According to optB86b-vdW on r²SCAN geometries, Ta on Rh's site in RhAl (Pm-3m) has an atomic magnetic moment of tantalum of 0 μB. At the ωB97M-V//r²SCAN+rVV10 level, the reaction N2H4(g) → N2H3* + H* (dissociative adsorption; N2H3 goes to the Ga atom and H to the N atom) at two top atoms that face each other across a trough (bare Ga and bare N) on clean GaN (10-10) (1.32 nm² cell) (remark: r2SCAN+rVV10 missed its lab check on barriers) shows an activation barrier relative to the adsorbed state of 0.23 eV, an apparent barrier referenced to separated reactants of -1.88 eV and an activation energy of the reverse reaction of 0.78 eV. According to harmonic transition-state theory on r²SCAN+rVV10//rev-vdW-DF2, splitting of chemisorbed AlH2(CH2CHCH2) into adsorbed AlH(CH2CHCH2) and a hydrogen adatom on Al-terminated Ni2Al3(10-11) (remark: the same calculation in rev-vdW-DF2 missed its lab check on barriers; the barrier may be too low, as DFT didn't follow the whole path) has a log10 of the forward rate constant in s⁻¹ at 200 °C of 6.7, a log10 of the forward rate constant in s⁻¹ at 300 °C of 7.9, a log10 of the forward rate constant in s⁻¹ at 400 °C of 8.8, a log10 of the reverse rate constant in s⁻¹ at 300 °C, per site at unit coverages of 5.4 and a log₁₀ of the surface reaction probability per collision from the gas phase at 300 °C of 0.0. At the RPBE//rev-vdW-DF2 level, Mo((CH3)3CN)2(N(CH3)2)2* dissociating to Mo((CH3)3CN)(N(CH3)2)2* + (CH3)3CN* on Mo(321) with θ(H) = 7.8 nm⁻² (1.67 nm² cell) (remark: the clean surface's value is doubtful) shows an E_TS(covered) − E_TS(clean), both relative to the gas phase of 0.39 eV. At the RPBE level, a Si dangling bond (backed by three O) near the interface of SiO2 on Si0.75Ge0.25(110) strained to Si (4.3 Å into the amorphous SiO2 from interface 2, total charge 0, reaction: Si-H + NH3 → Si-NH2 + H2) (remark: one path at one site in one model; an end point may not be fully relaxed; may include a change elsewhere in the stack; more than one step, with one saddle converged; the path dips below its start; the reactants have a lower arrangement; not checked against measurements) shows a ΔE‡ (forward) of 0.81 eV. At the r²SCAN+rVV10//rev-vdW-DF2 level, the reaction SiF2I2* → SiFI2* + F* on Si-terminated HfSi(210) (axes b < c < a) (remark: the same calculation in rev-vdW-DF2 missed its lab check; an adsorbate has partly split; it probably has a faster way to split) shows an E_a from the adsorbed reactant of 0.99 eV. At the GGA-PBEsol level, the band of the rock of CH3 bonded to N (mixed with the antisymmetric N-C stretch of CH3 bonded to N; the lower in wavenumber of 2 such; 10 modes per cell) at the reacting site after the step N-H* + Hf(NMe2)4 → N-Hf(NMe2)3* + HNMe2 on β-Si3N4(0001) with 6.0 NH2/nm² and 6.0 NH/nm² (1.5 nm² cell) (remark: such values missed their lab check in r2SCAN+rVV10; the product may have lower forms) shows a harmonic band position averaged over modes with intensities as weights of 1088 cm^-1. According to r²SCAN on r²SCAN+rVV10 geometries, a Si atom (in C4H12NSi; bonded to 2 H and N, and to O of the surface) of the adsorbed product of the step SiH2(NEt2)2 → SiH2(NEt2)* + NEt2* on clean (10-10) surface of wurtzite ZnO (coverage 0.75 per nm²) (remark: the product may have lower forms) has a net Bader charge of the silicon atom in the ground state of 2.88 e, a Bader charge of Si with the core hole (hole charge included) of 2.41 e and a gain in QTAIM electron population of the adsorbate due to the core hole (exaggerates the charge transfer) of 0.33. At the HSE06-D3(BJ)//r²SCAN+rVV10 level, the reaction Ni(HCOO)2* → Ni vacancy + Ni(HCOO)2(g) at a top Ni atom (originally bonded to 5 F) on NiF2(110) (1.20 nm² cell) (remark: not checked against measurements; another spin state is close in energy) shows an etch product desorption energy of 5.32 eV. According to ωB97M-V/SMD//B3LYP-D4, the first intermediate in the aqueous cleavage of the Si-N bond of SiH(OH)2-NHSiH3 (a cluster model of silicon nitride) by HO2⁻ (keeping its O-O bond) (3 further explicit waters, etchant at 1 mol/L, associative path; at this point: adduct) has a Si(central)–N(leaving) Wiberg index of 0.70, an IAO net charge q(Si) of the central atom of 1.57 e and an IAO partial charge of the leaving nitrogen atom of -1.17 e. At the PBE0-D4//rev-vdW-DF2 level, gaseous In2(dmae)2(Me)4 in the saturated vapor over solid In2(dmae)2(Me)4 (molecular crystal, space group Pna21) (remark: the same calculation in rev-vdW-DF2 missed its lab check on differences between like compounds; melting and decomposition are ignored; this method overstates metal-organics' vapor pressures, on average over tenfold) shows a mol. frac. at temp. where VP is 1 Torr of 1. At the r²SCAN molecular dynamics level, one impact of a neutral 25 eV Ar atom on Cl/Ge(100)-(2×1) (two Cl per dimer, one on each atom) (incident along the normal, on a line that passes 0.71 Å from Ge 2.6 Å below the top and 1.29 Å from Ge 4.0 Å below the top, slab at 0 K, depths below the host's highest atom, negative above it) (remark: one trajectory, not a mean) shows an instantaneous projectile kinetic energy (t = 37.6 fs) of 23.32 eV, an instantaneous projectile kinetic energy (t = 43.7 fs) of 22.45 eV, an instantaneous projectile kinetic energy (t = 61.6 fs) of 2.28 eV, an instantaneous projectile kinetic energy (t = 120.4 fs) of 3.07 eV, an instantaneous projectile kinetic energy (t = 174.4 fs) of 3.12 eV and an instantaneous projectile kinetic energy (t = 228.4 fs) of 3.27 eV. At the RPBE//rev-vdW-DF2 level, CH3C(CH)C(CH2)CH3(ads) → CH3C(CH)C(CH)CH3(ads) + H(ads) on RuAl(110) with mixed Al/Ru termination shows an E_a from the adsorbed reactant of 0.49 eV. According to DD-PBE0 on HSE06 geometries, Te incorporated on the O sublattice (Te_O) in alpha-quartz silicon(IV) oxide (charge +1, spin 1/2, about C1 symmetry, nucleus: O with 2 Si at 1.62 to 1.63 Å, 3.13 Å from the atom with the most spin) has a ¹⁷O A_iso of -5.67 MHz, an A_dip(¹⁷O) (A∥ = A_iso + 2A_dip) of -2.83 MHz, a ¹⁷O quadrupolar coupling constant C_Q of -5.69 MHz and a spin-up minus spin-down electron count in the atom's Voronoi cell of 0.022 electrons. According to HSE06 on r²SCAN geometries, an O atom (bonded to 1 In and 2 Ga at 1.83 to 2.16 Å) in indium gallium oxide (amorphous, 1 In per 5 Ga) (defect-free, quenched sample 8) (remark: such values missed their lab check; a learned potential made the glass) has a ¹⁷O QCC (C_Q) of 6.05 MHz. At the rev-vdW-DF2 level, BHF2(ads) on Rh(100) (remark: some starts fell apart, so it may be short-lived) shows a ΔZPE of adsorption of 0.02 eV, an adsorbate net charge from Bader charge analysis of -0.02 e, a work function change upon adsorption at one adsorbate per 1.16 nm² of -0.19 eV and a highest unscaled harmonic adsorbate frequency ω_max of 2628 cm^-1.